{"compound": "ordered Hf0.5Ti0.5O2", "space_group": "I-4m2, No. 119", "method": "DD-PBE0", "calculated band gap [eV]": 3.97, "observed": "Hf0.5Ti0.5O2 (orthorhombic, Pbcn): optical gap 3.42 eV (film, annealed, indirect allowed transition, XPS Hf:Ti 0.38:0.62, optical absorption)"}
{"compound": "Ni2In3", "space_group": "P-3m1, No. 164", "system": "-1.2% uniaxial strain parallel to [0001]", "method": "LDA (VWN)", "calculated band gap [eV]": 0.00}
{"compound": "TiCoNi2", "space_group": "P4/mmm, No. 123", "system": "+2% (001) biaxial strain", "method": "PBEsol+DMFT", "calculated band gap [eV]": 0.00}
{"compound": "2H-WTe2", "space_group": "P63/mmc", "system": "at 3 GPa", "method": "DD-RSH-CAM", "calculated band gap [eV]": 1.00, "observed": "WTe2 (1T', 6-layer polytype): band gap 0.06 eV (quantum spin Hall monolayer on bilayer graphene/6H-SiC, scanning tunneling spectroscopy)"}
{"compound": "Au4Ga3Bi3", "space_group": "P3m1", "system": "+1% biaxial strain in the (0001) plane", "method": "hybrid DFT (HSE06)", "calculated band gap [eV]": 0.00}
{"compound": "Sn3Pb5O8", "space_group": "Cm, No. 8", "method": "DFT (r2SCAN)", "calculated band gap [eV]": 1.99}
{"compound": "CaWS4", "space_group": "I41/a, No. 88", "method": "DFT (PBEsol)", "calculated band gap [eV]": 0.80}
{"compound": "Au4MnTe4", "space_group": "I-42m, No. 121", "method": "PBEsol+SOC", "calculated band gap [eV]": 0.00}
{"compound": "In3NP2", "space_group": "P3m1, No. 156", "system": "-1.6% (0001) biaxial strain", "method": "optB88-vdW", "calculated band gap [eV]": 0.00}
{"compound": "Ir2Rh4Al3Ga3", "space_group": "Pmmm, No. 47", "system": "+2.4% uniaxial strain parallel to [100]", "method": "HSE12", "calculated band gap [eV]": 0.00}
{"compound": "Ag4Au5Zn", "space_group": "P2/m", "method": "HSEsol", "calculated band gap [eV]": 0.00}
{"compound": "MgBeMn2Te4", "space_group": "Cm", "system": "+4.5% uniaxial strain along [010]", "method": "GW (G0W0 from r2SCAN)", "calculated band gap [eV]": 3.13}